Computed values

Rb3Pu3SbSe8 [R-3m] / r²SCAN+rVV10 / Pu spin moment magnitude (with SOC): 4.43 Bohr magnetons / total spin magnetic moment with spin-orbit coupling: 13.57 μB per formula unit
Li2CaPaS4 [I-4m2] / r²SCAN / Pa spin moment magnitude (with SOC): 0.79 Bohr magnetons / total spin magnetic moment with spin-orbit coupling: 0.92 μB per formula unit
CrPt6Al [P4/mmm] / r²SCAN / Im ε_inter at ħω = 3 eV: 16 / Im ε_inter at ħω = 5 eV: 6.5
RbTlPbF6 [P312] / r²SCAN / V_zz(Pb): 14.6 ×10²¹ V/m² / η_Q(Pb): 0.00 / V_zz(F): 9.05 ×10²¹ V/m² / η_Q(F): 0.35
ordered SrAu3In0.5Al0.5 [C2/m] / r²SCAN / ⟨V_Bader⟩(Sr): 20.3 Å^3 / ⟨V_Bader⟩(Au): 28.5 Å^3 / ⟨V_Bader⟩(In): 21.9 Å^3 / ⟨V_Bader⟩(Al): 7.8 Å^3
ordered SrCuAs0.5P0.5 [P-6m2] / r²SCAN / formation energy per atom: -0.94 eV per atom
Li3Ni(AsO4)(CO3) [P21/m] / HSE / computed E_g: 5.49 eV
Na3La5Cl18 [P-6] / HSE / computed minimum vertical gap between the valence and conduction bands: 5.76 eV / computed energy gap including spin-orbit interaction: 5.68 eV
Ce3In [Pm-3m] / r²SCAN / plasma frequency ω_p: 1.79 eV / RMS Fermi velocity: 1.29 ×10⁵ m/s / ρ_0λ product: 28.9 ×10⁻¹⁶ Ω m² / current spin polarization: -53 %
C6H15Cl3N3P3 [P-1] / r²SCAN+rVV10 / energy separation between the two highest valence bands: 0.04 eV
CrFe6Ge [Pm-3] / r²SCAN / magnetic moment on the chromium atom: -2.75 Bohr magnetons / magnetic moment on the iron atom: 2.72 Bohr magnetons / magnetic moment on the germanium atom: -0.12 Bohr magnetons
La5Mg8Sn8 [C2/m] / r²SCAN / elastic constant C46: 4.1 GPa
CaBi4Cu3O12 [Im-3] / r²SCAN / atomic volume: 13.2 Å3/atom
Gd3GaO6 [Cmc21] / r²SCAN / maximum local spin magnetic moment μ_spin within a sphere: 6.86 Bohr magnetons / average spin splitting within 1 eV below the valence band maximum: 0.016 eV / mean spin-splitting energy over the first 1 eV of the unoccupied bands: 0.005 eV / energy change from the most favourable altermagnetic order to the most favourable competing order: 0.1 meV per magnetic atom
Ca6Zn5Ge [Cmmm] / r²SCAN / absorption cross section per unit volume of a small sphere in water from 400 to 700 nm: 31 μm²/μm³ / absorption cross section per unit volume of a small sphere in water from 700 to 1350 nm: 6.0 μm²/μm³
Mg6PdZn [I4/mmm] / r²SCAN / absorption cross section per unit volume of a small sphere in water from 400 to 700 nm: 8.5 μm²/μm³ / absorption cross section per unit volume of a small sphere in water from 700 to 1350 nm: 2.5 μm²/μm³